DFT results

We ran vdW-DF-C09 on a neutral Ag vacancy (V_Ag) (site 1 of 3) in Ba4Ag3Ga (Pmm2) (32-atom supercell) and found that its density of states N(E) averaged over approximately EF ± 0.4 eV is 0.786 states/eV per atom.
When Ca2Pd6Ga (C2/m) is calculated with r²SCAN+SOC, the density of states N(E) averaged over approximately EF ± 0.4 eV is 0.368 states/eV per atom.
We ran r²SCAN+rVV10 on ZnMnAsO (P4mm) (remark: doubtful) and found that its density of states N(E) averaged over approximately EF ± 0.4 eV is 0.326 states/eV per atom.
When substitutional Ru on the Fe site (Ru_Fe) (next to 6 Fe and 6 Ni) in Fe2PtNi5 (R3m) (25% Ru doping) is calculated with PBEsol, the density of states N(E) averaged over approximately EF ± 0.4 eV is 1.327 states/eV per atom, the DOS spin polarization near EF is -40.95 %, the net spin magnetic moment per cell is 13.96 μB and the largest atomic spin magnetic moment is 2.715 μB.
When a neutral Ir vacancy in Y2Ir3Ga (P63/mmc) (36-atom cell) is calculated with BEEF-vdW, the density of states N(E) averaged over approximately EF ± 0.4 eV is 0.598 states/eV per atom.
We ran r2SCAN on a neutral Ti vacancy (V_Ti) in TaTi4C5 (I4/m) (30-atom supercell) and found that its density of states N(E) averaged over approximately EF ± 0.4 eV is 0.254 states/eV per atom.
We ran r2SCAN on Fe2PtAl3 (P4/mmm) and found that its density of states N(E) averaged over approximately EF ± 0.4 eV is 0.708 states/eV per atom, its DOS spin polarization near EF is -19.94 % and its largest atomic spin magnetic moment is 0.149 μB.
We ran PBEsol on RuCuZn2 (C2/m) and found that its density of states N(E) averaged over approximately EF ± 0.4 eV is 0.544 states/eV per atom.
We ran HSE12 on substitutional Ta on the Y site (Ta_Y) (13-fold site) in Y6Co2Zn (Immm) (site fraction 1/24) and found that its density of states N(E) averaged over approximately EF ± 0.4 eV is 0.595 states/eV per atom.
We ran HISS on neutral interstitial La (La_i) in La2Au4InGa3 (P-4m2) (30-atom supercell) and found that its density of states N(E) averaged over approximately EF ± 0.4 eV is 0.350 states/eV per atom.
When Ir2Cu3Al3 (P3m1) is calculated with r2SCAN, the density of states N(E) averaged over approximately EF ± 0.4 eV is 0.348 states/eV per atom.
When substitutional Sb on the Ge site (Sb_Ge) (9-fold site) in WCoGe (P31m) (site fraction 1/9) is calculated with r2SCAN, the density of states N(E) averaged over approximately EF ± 0.4 eV is 0.663 states/eV per atom, the DOS spin polarization near EF is -29.06 %, the net spin magnetic moment per cell is 13.31 μB and the largest atomic spin magnetic moment is 1.179 μB.